Calculated properties

orthorhombic SrAg2TeS (Cmcm) / r2SCAN (remark: doubtful: the cell and its end members may not have kept one structure) / enthalpy of mixing ΔH_mix from the I4/mmm end members SrAg2Te2 and SrAg2S2: 4.956 meV/atom
orthorhombic CuAlSSe (Ama2) / r2SCAN / heat of formation: -0.81 eV/atom
In2Ga3As4Sb (Cm), neutral Ga vacancy (next to 2 As and 2 Sb), 30-atom cell / r2SCAN+rVV10 / computed E_gap (HOMO-LUMO): 0.000 eV
Zr2NiZn3, (10-10)-cut slab, thickness: approx. 9 Å, indexing: ordered cell, substitution: Li for outermost Zn / r2SCAN (remark: doubtful) / electron work function: 3.33 eV
tetragonal NiAl2O4 (I41/amd), H incorporated on the O sublattice, substituted fraction x = 1/16 / HSE06 / density of states N(E) averaged over approximately EF ± 0.4 eV: 0.000 states/eV per atom / total spin moment per cell: 7 μ_B / largest on-site spin moment: 1.731 μ_B
monoclinic Pd2CoCuO4 (P2/m) / PBEsol / net magnetization: 0.13 μB per atom
tetragonal HfSe (I41md), (100) face, thickness t = 7.0 Å / r2SCAN+rVV10 / E_surf: 1.63 J m⁻²
monoclinic WMo2S6 (Cm), two-dimensional structure, 2L / GW (G0W0 from r2SCAN) / computed Eg: 1.87 eV
HgAlGaSe2Te2 (C2) / r2SCAN / average volume per atom: 29.6 Å^3/atom
La2NiCuO6, (11-20)-cut slab, t ≈ 11 Å, outermost O atoms replaced with S / HSE06 / electron work function: 6.79 eV
orthorhombic TiIr2 (Cmmm), (100) face, thickness t = 5.8 Å / LDA / density of states N(E) averaged over approximately EF ± 0.2 eV: 1.057 states/eV per atom
orthorhombic Ti2Mo3Si3 (Ibam), (010) face, thickness t = 9.7 Å / vdW-DF3-opt1 / electron work function: 4.72 eV
tetragonal VAu3 (P4/nmm), (100) face, thickness t = 6.2 Å / r2SCAN / computed Eg: 0.00 eV
Zr3C (R-3m), (11-20) surface, 8.1 Å film / PBEsol / E_surf: 2.18 J m⁻²
SnSi4CGe4 (I-4m2), P substituting for C, 1 in 5 / HSEsol / density of states N(E) averaged over approximately EF ± 0.4 eV: 0.110 states/eV per atom
monoclinic SrMg3SnN4 (Cm), (010) face, thickness t = 3.4 Å / PBEsol / ionization energy: 3.64 eV
tetragonal Pt4AuCu (P4/mmm), (110) face, thickness t = 7.8 Å / LDA (remark: doubtful: it includes the strain energy of another functional's geometry) / E_surf: 2.42 J m⁻²
rhombohedral Sr3In4O9 (R32) / HSE06 / computed Eg: 3.04 eV
orthorhombic ScAu2Si (Cmcm) / HSE06 / computed Eg: 0.00 eV
Mg2IrZn2 (C2/c), (001) surface, 9.9 Å film / r2SCAN / electron work function: 3.97 eV
tetragonal AgIn2AsSe2 (I-4m2) / PBEsol / computed Eg: 0.00 eV
orthorhombic CdHg2Te3 (Pmm2) / PBEsol / heat of formation: -0.22 eV/atom
Hf3Zr2S4Se6, Sb incorporated on the Hf sublattice (next to 6 Se) in a sheet, substituted fraction x = 1/6 / PET-OMat-S (machine-learned potential) / ΔE_sub: 3.79 eV
tetragonal NiAu2In (P4/mmm), Cu incorporated on the Au sublattice, substituted fraction x = 1/16 / r2SCAN+rVV10 / ΔE_sub: 0.07 eV
tetragonal CaIr2Ge2 (I4/mmm), neutral Ar in an interstitial position, supercell of 25 atoms / mBEEF / density of states N(E) averaged over approximately EF ± 0.4 eV: 0.279 states/eV per atom
hexagonal ZrTi2N3 (P-62c) / r2SCAN / heat of formation: -1.58 eV/atom
tetragonal AuCu2Zn (P4/mmm), Ga incorporated on the Zn sublattice, substituted fraction x = 1/8 / PET-OMAD-S (machine-learned potential) / ΔE_sub: 0.04 eV
Ti2Te3 (C2/m), (010) surface, 3.7 Å film / HSE12s / computed Eg: 1.29 eV
tetragonal Zr2TaGe2 (P4/mbm), (100) face, thickness t = 10.4 Å / SevenNet-0 (machine-learned potential) / E_surf: 2.19 J m⁻²
rhombohedral Ru2CoNi2Al3 (R3m), neutral Co-on-Ru antisite (8-fold site), 32-atom supercell, elemental reference states / HSE06 (remark: doubtful: it includes the strain energy of another functional's geometry) / energy of formation: 0.01 eV
tetragonal ScPd5Te (P4/mmm), neutral C in an interstitial position, 28-atom supercell, elemental reference states / PBEsol / energy of formation: 2.92 eV
trigonal RuTlTeO6 (P312), neutral O vacancy, 27-atom supercell, elemental reference states / r2SCAN (remark: doubtful: it includes the strain energy of another functional's geometry) / energy of formation: 2.20 eV